{"formula": "bare Ni(111) substrate", "case": "ordered monolayer of the phosphonic acid C12H11O3P (R-PO(OH)2 → RPO3H* + ½ H2, R = biphenyl-4-yl), surface density 3.21 molecules per nm², 1 in each cell", "xc": "rev-vdW-DF2", "mean molecule–substrate bond count [per molecule]": 2, "mean d(O_mol–Ni_surf) [Å]": 1.97}
{"formula": "N2H4* → NH2NH* + H* on Ir(211) precovered with 1.8 CH2CHCH2/nm²", "case": "cell cross-section 1.09 nm^2", "xc": "r2SCAN+rVV10//rev-vdW-DF2", "remark": "the same calculation in rev-vdW-DF2 missed its lab check on clean surfaces' barriers; any barrier to entering the layer is left out", "transition-state energy relative to the gas-phase reactant [eV]": -1.22}